Simulation summary

formula; symmetry; case; method; result
ordered CaHf0.5Ti0.5Sb2; #10; -; PBEsol+DMFT; "largest lasting moment of a d shell in the paramagnet 0.167 μB; largest instantaneous moment of a d shell 1.539 μB; mass enhancement of the quasiparticles 1.128"
In2CoNiSb2; #160; +1% biaxial strain in the (10-10) plane; PBEsol+DMFT; "largest lasting moment of a d shell in the paramagnet 0.134 μB; largest instantaneous moment of a d shell 1.359 μB; mass enhancement of the quasiparticles 1.247"
V2CP2; #12; -; PBEsol+DMFT; "largest lasting moment of a d shell in the paramagnet 0.066 μB; largest instantaneous moment of a d shell 1.768 μB; mass enhancement of the quasiparticles 1.147"
LaPdPb2Si; #107; -; PBEsol+DMFT; "largest lasting moment of a d shell in the paramagnet 0.000 μB; largest instantaneous moment of a d shell 0.700 μB; mass enhancement of the quasiparticles 1.003"
HRhS2; #31; -2% biaxial strain in the (010) plane; PBEsol+DMFT; "largest lasting moment of a d shell in the paramagnet 0.023 μB; largest instantaneous moment of a d shell 1.171 μB"
Y2PdAg; #123; +2% biaxial strain in the (110) plane; PBEsol+DMFT; "largest lasting moment of a d shell in the paramagnet 0.010 μB; largest instantaneous moment of a d shell 0.745 μB; mass enhancement of the quasiparticles 1.004"
W5MoAl2; P-4m2; -; PBEsol+DMFT; "largest lasting moment of a d shell in the paramagnet 0.026 μB; largest instantaneous moment of a d shell 1.730 μB; mass enhancement of the quasiparticles 1.017"
Y3Ru2Ni; #123; -1% biaxial strain in the (110) plane; PBEsol+DMFT; "largest lasting moment of a d shell in the paramagnet 0.042 μB; largest instantaneous moment of a d shell 1.439 μB; mass enhancement of the quasiparticles 1.118"